crystal	space group	case	functional	result
calcium silver neptunium chloride CaAg2NpCl8	P2/m	237Np Mössbauer resonance	r2SCAN+rVV10	isomer shift against NpAl2 (Np) -3 mm/s
potassium lanthanum neptunium sulfide K3La2NpS6	C2/m	237Np Mössbauer resonance	r2SCAN+rVV10	isomer shift against NpAl2 (Np) 22 mm/s
cesium silver neptunium selenide Cs2Ag2NpSe4	C2/m	237Np Mössbauer resonance	r2SCAN+rVV10	isomer shift against NpAl2 (Np) 4 mm/s
lithium neptunium oxide Li2NpO4	Pnma	237Np Mössbauer resonance	r²SCAN	isomer shift against NpAl2 (Np) -60 mm/s
L12 Ga3Np	-	237Np Mössbauer resonance	r²SCAN	isomer shift against NpAl2 (Np) 6 mm/s
potassium strontium neptunium oxide KSr2NpO5	Immm	237Np Mössbauer resonance	r²SCAN	isomer shift against NpAl2 (Np) -39 mm/s
uranium neptunium phosphide U3Np2P2	C2/m	237Np Mössbauer resonance	r²SCAN	isomer shift against NpAl2 (Np) 7 mm/s
Na2LaNpS4	P2/m	237Np Mössbauer spectrum	r²SCAN	isomer shift against NpAl2 (Np) 24 mm/s
neptunium gold silicide NpAu2Si2	I4/mmm	237Np Mössbauer resonance	r²SCAN	isomer shift against NpAl2 (Np) 27 mm/s
cesium scandium neptunium selenide Cs3Sc3NpSe8	R-3m	237Np Mössbauer resonance	r2SCAN+rVV10	isomer shift against NpAl2 (Np) -2 mm/s
Tl3Ce2NpS6	C2/m	237Np Mössbauer spectrum	r2SCAN+rVV10	isomer shift against NpAl2 (Np) 20 mm/s
calcium scandium neptunium nitride Ca2ScNpN4	P2/m	237Np Mössbauer resonance	r²SCAN	isomer shift against NpAl2 (Np) -33 mm/s
barium actinium neptunium nitride BaAc2NpN5	Immm	237Np Mössbauer resonance	r²SCAN	isomer shift against NpAl2 (Np) -71 mm/s
cesium neptunium bromide CsNpBr6	R-3m	237Np Mössbauer resonance	r²SCAN	isomer shift against NpAl2 (Np) -18 mm/s
Na3ScNp2Se6	C2/m	237Np Mössbauer spectrum	r2SCAN+rVV10	isomer shift against NpAl2 (Np) 21 mm/s
K3NpO8	P21/c	237Np Mössbauer resonance	r²SCAN	isomer shift against NpAl2 (Np) -73 mm/s
potassium thorium neptunium nitride K3Th2NpN6	C2/m	237Np Mössbauer resonance	r²SCAN	isomer shift against NpAl2 (Np) -62 mm/s; quadrupole coupling (Np) 130.94 mm/s; field gradient Vzz (Np) 66.9 ×10²¹ V/m²; field gradient's asymmetry (Np) 0.01
Ba3CaNp2O9	C2	237Np Mössbauer spectrum	r²SCAN	isomer shift against NpAl2 (Np) -39 mm/s
potassium neptunium plutonium telluride K3NpPu3Te8	R-3m	237Np Mössbauer resonance	r2SCAN+rVV10	isomer shift against NpAl2 (Np) 2 mm/s
Au2NpBr6	C2/c	237Np Mössbauer spectrum	r2SCAN+rVV10	isomer shift against NpAl2 (Np) -1 mm/s
cesium zinc neptunium telluride CsZnNpTe3	Cmcm	237Np Mössbauer resonance	r2SCAN+rVV10	isomer shift against NpAl2 (Np) 24 mm/s
Ca3Ce2NpN6	C2/m	237Np Mössbauer spectrum	r²SCAN	isomer shift against NpAl2 (Np) -14 mm/s
sodium calcium neptunium oxide Na2CaNpO4	P2/m	237Np Mössbauer resonance	r²SCAN	isomer shift against NpAl2 (Np) -8 mm/s
H2LaNpO6	P-1	237Np Mössbauer resonance	r²SCAN	isomer shift against NpAl2 (Np) -80 mm/s; quadrupole coupling (Np) -127.72 mm/s; field gradient Vzz (Np) -65.3 ×10²¹ V/m²; field gradient's asymmetry (Np) 0.37
sodium cerium neptunium chloride Na2CeNpCl8	P-1	237Np Mössbauer resonance	r²SCAN	isomer shift against NpAl2 (Np) 30 mm/s
sodium cerium neptunium sulfide Na2CeNpS4	P2/m	237Np Mössbauer resonance	r²SCAN	isomer shift against NpAl2 (Np) 22 mm/s
cesium nickel neptunium sulfide CsNiNp2S4	Cmcm	237Np Mössbauer resonance	r²SCAN	isomer shift against NpAl2 (Np) 21 mm/s
lithium magnesium neptunium selenide Li2MgNpSe4	P2/m	237Np Mössbauer resonance	r²SCAN	isomer shift against NpAl2 (Np) -1 mm/s
rubidium neptunium zirconium selenide Rb3Np2ZrSe6	C2/m	237Np Mössbauer resonance	r2SCAN+rVV10	isomer shift against NpAl2 (Np) 23 mm/s
NpCm2N4	Pbam	237Np Mössbauer spectrum	r²SCAN	isomer shift against NpAl2 (Np) -46 mm/s
cesium thallium neptunium bromide CsTl2NpBr8	P2/m	237Np Mössbauer resonance	r²SCAN	isomer shift against NpAl2 (Np) -2 mm/s
Na3Np2VN6	C2/m	237Np Mössbauer spectrum	r²SCAN	isomer shift against NpAl2 (Np) -45 mm/s